Simulation summary

aluminum–tin neutral-atom pair in isolation, lowest-energy state found, with respect to the isolated atoms / scalar-relativistic PBE0 (remark: not checked against measurements) / E_int at R = 2 Å: 0.564 eV / E_int at R = 2.2 Å: -1.190 eV / E_int at R = 2.4 Å: -1.994 eV
an isolated pair of neutral Mo and Sn atoms, lowest electronic state found, relative to the separate atoms / scalar-relativistic CCSD(T) (remark: not checked against measurements; less sure, as one determinant describes the pair poorly) / E_int at R = 1.5 Å: 31.84 eV
carbon–iodine neutral-atom pair in isolation, lowest-energy state found, with respect to the isolated atoms / scalar-relativistic ωB97M-V (remark: not checked against measurements) / E_int at R = 0.2 Å: 6049.8 eV / E_int at R = 0.25 Å: 3758.7 eV / E_int at R = 0.3 Å: 2475.4 eV / E_int at R = 0.35 Å: 1723.1 eV / E_int at R = 0.4 Å: 1250.3 eV / E_int at R = 0.45 Å: 927.6 eV
boron–carbon neutral-atom pair in isolation, lowest-energy state found, with respect to the isolated atoms / scalar-relativistic CCSD(T) (remark: not checked against measurements) / E_int at R = 0.05 Å: 6368.9 eV / E_int at R = 0.07 Å: 4100.1 eV / E_int at R = 0.1 Å: 2493.0 eV / E_int at R = 0.125 Å: 1785.3 eV / E_int at R = 0.15 Å: 1332.5 eV / E_int at R = 0.2 Å: 797.0 eV
an isolated pair of neutral Ga and I atoms, lowest electronic state found, relative to the separate atoms / scalar-relativistic ωB97M-V (remark: not checked against measurements) / E_int at R = 0.7 Å: 786.5 eV / E_int at R = 0.8 Å: 478.6 eV / E_int at R = 0.9 Å: 291.9 eV / E_int at R = 1 Å: 181.1 eV / E_int at R = 1.1 Å: 115.3 eV / E_int at R = 1.2 Å: 75.00 eV
an isolated pair of neutral Al and Xe atoms, lowest electronic state found, relative to the separate atoms / scalar-relativistic PBE0 (remark: not checked against measurements) / E_int at R = 3.25 Å: 0.009 eV / E_int at R = 3.5 Å: -0.024 eV
silicon–technetium neutral-atom pair in isolation, lowest-energy state found, with respect to the isolated atoms / scalar-relativistic ωB97M-V (remark: not checked against measurements) / E_int at R = 0.5 Å: 1140.9 eV / E_int at R = 0.6 Å: 648.1 eV / E_int at R = 0.7 Å: 396.9 eV / E_int at R = 0.8 Å: 251.5 eV / E_int at R = 0.9 Å: 160.0 eV / E_int at R = 1 Å: 100.3 eV
nitrogen–titanium neutral-atom pair in isolation, lowest-energy state found, with respect to the isolated atoms / scalar-relativistic MP2 (remark: not checked against measurements) / E_int at R = 0.35 Å: 962.7 eV / E_int at R = 0.4 Å: 697.6 eV / E_int at R = 0.45 Å: 519.0 eV / E_int at R = 0.5 Å: 387.4 eV / E_int at R = 0.6 Å: 211.4 eV / E_int at R = 0.7 Å: 114.8 eV